Simulation summary

r2SCAN predicts that Hf2AuNiCu2In2 [P-4m2] has an elastic constant C33 of 173.6 GPa, an elastic constant C44 of 82.86 GPa, a Poisson's ratio (Hill average) of 0.343, a longitudinal speed of sound in a polycrystal of 4.185 km/s, a transverse speed of sound in a polycrystal of 2.046 km/s and an elastic Debye temperature of 268.3 K.

DD-RSH-CAM predicts that Ni2SiO4 [Fd-3m] (+3% biaxial strain in the (001) plane) has a net moment of 0.57 μB/atom.

r2SCAN gives intermetallic MgHfNi4 [F-43m] (-2.4% biaxial strain parallel to (001)) a density of states within about 0.2 eV of the Fermi level of 0.634 states/eV per atom, an energy relative to the unstrained cell of 12.05 meV/atom and a mean in-plane stress, positive in tension of -6.391 GPa.

LC-ωPBE predicts that strontium lead tungsten oxide (SrPbW2O8) [I-4] has a calculated smallest direct gap of 10.43 eV.